First-principles data

We ran HSE06 on a neutral vacant Cu site in Y5AgCu2 (space group I4/mcm) (32-atom host supercell, chemical potentials taken from the elemental phases) (remark: doubtful: it includes the strain energy of another functional's geometry) and found that its ΔE_f is 1.0 eV.

When V2AgO6 (space group P-1) is calculated with MS1, the maximum site-projected spin moment is 0.486 μ_B.

When Pd2Au5Zn (space group Pbam) is calculated with GAM, the density of states within about 0.4 eV of the Fermi energy is 0.269 states/eV per atom.

We ran r2SCAN on Li4CdN2 (space group C2/m) and found that its mean atomic volume is 11 Å3/atom.

When a CdGaSbTe(11-20) slab (space group R3m) (d_slab = 6.6 Å) is calculated with HSE06, the surface formation energy is 0.4 J/m^2.

When HfZr7Si8 (space group Cm) is calculated with PBEsol, the mean atomic volume is 17 Å3/atom.

When a neutral vacant La site (next to 8 La and 4 Sn) in La6SnGe (space group P4/mmm) (32-atom host supercell, chemical potentials taken from the elemental phases) is calculated with optB88-vdW (remark: doubtful: it includes the strain energy of another functional's geometry), the ΔE_f is 1.5 eV.

When Ge incorporated on the Ti sublattice in ilmenite-type ZnTiO3 (on 1 of 8 sublattice sites) is calculated with DD-r²SCANH, the calculated maximum bandgap in the neighbourhood of the Fermi energy is 5.358 eV and the calculated energy gap between occupied and unoccupied states is 5.358 eV. Experimentally, undoped ZnTiO3 (R-3) has a band gap of 3.06 eV.